Simulation summary

formula, space group, functional, result
Fe2Pd3, Cmcm, r²SCAN, ρ_calc 10.10 g cm⁻³; energy above the convex hull of competing phases 33 meV atom⁻¹; cohesive energy per atom 4.44 eV atom⁻¹; DOS at the Fermi level 0.52 per eV per atom
FeKCs2F6, "Fm-3m, #225", r²SCAN, ρ_calc 4.27 g cm⁻³; energy above the convex hull of competing phases -46 meV atom⁻¹; cohesive energy per atom 4.18 eV atom⁻¹
MnNi2F6, "P42/mnm, #136", r2SCAN+U, ρ_calc 4.49 g cm⁻³
Lu4SiAsSe2, "I-4m2, #119", GGA-PBEsol, ρ_calc 9.12 g cm⁻³; energy above the convex hull of competing phases -5 meV atom⁻¹; DOS at the Fermi level 0.21 per eV per atom
MgGa2SiP4, I-42m, r²SCAN, ρ_calc 3.19 g cm⁻³; energy above the convex hull of competing phases 17 meV atom⁻¹; cohesive energy per atom 3.71 eV atom⁻¹
Li3Zr2TiRh3Sn2Ge, P4/nmm, r2SCAN+rVV10, ρ_calc 7.49 g cm⁻³; energy above the convex hull of competing phases 267 meV atom⁻¹; cohesive energy per atom 4.71 eV atom⁻¹; DOS at the Fermi level 0.28 per eV per atom
BiPt5Se3, Pc, r²SCAN, ρ_calc 13.22 g cm⁻³; energy above the convex hull of competing phases 51 meV atom⁻¹; cohesive energy per atom 4.54 eV atom⁻¹; DOS at the Fermi level 0.37 per eV per atom
PdCu3O4, "Cmmm, #65", r2SCAN+U, ρ_calc 6.67 g cm⁻³; energy above the convex hull of competing phases 10 meV atom⁻¹
AgSi2P3, Cmc21, r²SCAN, ρ_calc 3.63 g cm⁻³; energy above the convex hull of competing phases 242 meV atom⁻¹; cohesive energy per atom 3.64 eV atom⁻¹
Si3O6Se, "Cm, #8", r2SCAN+rVV10, ρ_calc 2.20 g cm⁻³; energy above the convex hull of competing phases 85 meV atom⁻¹; cohesive energy per atom 6.09 eV atom⁻¹
Sc5Hf3N8, R-3m, r²SCAN, ρ_calc 7.92 g cm⁻³; energy above the convex hull of competing phases -7 meV atom⁻¹; cohesive energy per atom 7.00 eV atom⁻¹; DOS at the Fermi level 0.20 per eV per atom
HgAgCa3N3, "I4mm, #107", r2SCAN+rVV10, ρ_calc 5.80 g cm⁻³; energy above the convex hull of competing phases 141 meV atom⁻¹; cohesive energy per atom 3.68 eV atom⁻¹; DOS at the Fermi level 0.17 per eV per atom
In2ZnCsP3, "Ama2, #40", r²SCAN, ρ_calc 4.70 g cm⁻³; energy above the convex hull of competing phases -18 meV atom⁻¹; cohesive energy per atom 2.91 eV atom⁻¹
Hf2BAs, "P63/mmc, #194", r²SCAN, ρ_calc 10.91 g cm⁻³; energy above the convex hull of competing phases 79 meV atom⁻¹; cohesive energy per atom 6.41 eV atom⁻¹; DOS at the Fermi level 0.27 per eV per atom
Na12Sr2CaC9N18, "P-3m1, #164", r²SCAN, ρ_calc 2.49 g cm⁻³; energy above the convex hull of competing phases -11 meV atom⁻¹; cohesive energy per atom 4.85 eV atom⁻¹
Zn2CoTa, "Fm-3m, #225", r²SCAN, ρ_calc 11.14 g cm⁻³; energy above the convex hull of competing phases 366 meV atom⁻¹; cohesive energy per atom 3.68 eV atom⁻¹; DOS at the Fermi level 0.34 per eV per atom